First-principles data

- Sr₂NbN₃ (Cmc2₁, no. 36): HSE06 calculated lowest direct bandgap 3.55 eV, calculated E_g (with SOC) 3.41 eV
- PbBi₆O₁₂ (R3̄, no. 148): r2SCAN ħω_p 0.93 eV, v_F,rms 1.06 ×10⁵ m/s, λ × ρ_0 66.6 ×10⁻¹⁶ Ω m², min. plasma freq. 0.92 eV, Drude plasma energy (maximum over directions) 0.93 eV, best-axis ρλ 65.0 ×10⁻¹⁶ Ω m²
- Y2WO6 (P42/mnm): r2SCAN in-plane (ab) electron effective mass 3.4 m₀, m_e* along c 1.2 m₀
- AgGaSn3 (C2/m): r2SCAN color coordinate L* 87, CIELAB red-green coordinate a* 0.00, b* -2, C* 2